Formula	Space group	System	Method	Remark	Result
quartz (SiO2)	#154	scandium atom occupying a silicon lattice site (ScSi), charge +1, spin 1, about C1 symmetry, nucleus: Sc with 5 O at 1.85 to 2.32 Å, part of the defect, 3.27 Å from the atom with the most spin	DD-PBE0 on HSE06 geometries	not checked against measurements; a lower, rearranged state exists	e²qQ/h of ⁴⁵Sc 37.8 MHz
baddeleyite-type HfO2	-	lithium atom occupying a hafnium lattice site (LiHf), μ_tot(q = +2) = 3 μB, μ_tot(q = +1) = 2 μB	r2SCAN meta-GGA	the same atoms are lower as another defect; the spin is unsure; one charge would lose its carrier to a band; depends on the cell's size; the host also self-traps holes; from an extrapolated curve; such barriers missed their lab check, and real ones can be far lower	nonradiative hole capture barrier in the Marcus approximation, charge state +1 before capture 0.20 eV
ZnInGaO4	#160	tungsten atom occupying a gallium lattice site (WGa)	HSE06 hybrid DFT	spin-orbit coupling matters here, and is left out; less sure for a partly filled d or f shell; the host's gap may be too narrow	(3+/2+) charge transition level above the VBM 2.09 eV; (3+/2+) charge transition level below the CBM 0.95 eV; (2+/1+) charge transition level above the VBM 2.92 eV; (2+/1+) charge transition level below the CBM 0.12 eV
diamond cubic Si	Fd-3m	Au on Si's site next to interstitial C, charge -2, spin 1/2, about Cs symmetry, nucleus: Si with 4 Si at 2.30 to 2.36 Å, 3.35 Å from the atom with the most spin, mean of 2 alike	HSE06 hybrid DFT	-	atomic spin population (Voronoi partitioning) 0.042 electrons; integrated s spin density inside the atomic PAW sphere 0.005 electrons; site-projected net spin of p character (PAW sphere) 0.018 electrons
the reaction CH3C(C)CHC(CH3)CH2O* → CH3C(C)CHC(CH3)CHO* + H* on Ru(10-11)	-	-	harmonic transition-state theory on RPBE//rev-vdW-DF2	-	lg(k_fwd/s⁻¹) at 200 °C 8.8; lg(k_fwd/s⁻¹) at 300 °C 9.7; lg(k_fwd/s⁻¹) at 400 °C 10.3; log10 of the backward rate constant in site⁻¹ s⁻¹ at 300 °C and unit coverages 2.0